Simulation summary

tetragonal RbMg2AlSe4 (space group I-42m) / r²SCAN / net magnetization: 0.00 Bohr magnetons per atom
tetragonal KAgPdF6 (space group I-4) / r²SCAN+rVV10 / net magnetization: 0.00 Bohr magnetons per atom
monoclinic Ca2Ir2Ge (space group C2/c) / r²SCAN / net magnetization: 0.00 Bohr magnetons per atom
hexagonal Ti3Ni3GaSi2 (space group P-62m) / GGA-PBE / net magnetization: 0.00 Bohr magnetons per atom
TiBeB2 (space group Cmcm) / r²SCAN / net magnetization: 0.00 Bohr magnetons per atom
rhombohedral ScGaAl2O6 (space group R3) / r²SCAN / net magnetization: 0.00 Bohr magnetons per atom
monoclinic NaMgAlF6 (space group P21) / r²SCAN / net magnetization: 0.00 Bohr magnetons per atom
cubic MgTiRh6B (space group F-43m) / GGA-PBEsol / net magnetization: 0.00 Bohr magnetons per atom
rhombohedral La2Au6Sb3 (space group R-3m) / r²SCAN / net magnetization: 0.00 Bohr magnetons per atom
hexagonal NaZnSb (sodium zinc antimonide) (space group P63/mmc) / r²SCAN+rVV10 / net magnetization: 0.00 Bohr magnetons per atom
tetragonal PbGd2O2 (space group I4/mmm) / r²SCAN / net magnetization: 0.00 Bohr magnetons per atom
orthorhombic Rb2TaF7 (space group Pmmn) / r²SCAN / net magnetization: 0.00 Bohr magnetons per atom
AgNiF3 (space group R-3c) / r²SCAN+U / net magnetization: 0.00 Bohr magnetons per atom
tetragonal MgCd2Tl (space group I4/mmm) / r²SCAN / net magnetization: 0.00 Bohr magnetons per atom
Sc2PdPt (space group Fm-3m) / GGA-PBE / net magnetization: 0.00 Bohr magnetons per atom
hexagonal VCo3 (space group P63/mmc) / r²SCAN / net magnetization: 0.47 Bohr magnetons per atom
tetragonal LiRhSi (space group P4/nmm) / r²SCAN / net magnetization: 0.00 Bohr magnetons per atom
tetragonal Tl3BaCl5 (space group I4/mmm) / r²SCAN+rVV10 / net magnetization: 0.00 Bohr magnetons per atom
orthorhombic KNiCoSe2 (space group C222) / r²SCAN+rVV10 / net magnetization: 0.00 Bohr magnetons per atom
tetragonal ErPt2Si2 (space group P4/nmm) / GGA-PBE (remark: 4f moments left out) / net magnetization: 0.00 Bohr magnetons per atom
trigonal WReSiN3 (space group P-3m1) / r²SCAN / net magnetization: 0.00 Bohr magnetons per atom
Cs2In3Br9 (space group R3m) / r²SCAN+rVV10 / net magnetization: 0.00 Bohr magnetons per atom
orthorhombic Li3FeO4 (space group Cmmm) / r²SCAN / net magnetization: 0.00 Bohr magnetons per atom
tetragonal LaYBi (space group I4/mmm) / r²SCAN / net magnetization: 0.59 Bohr magnetons per atom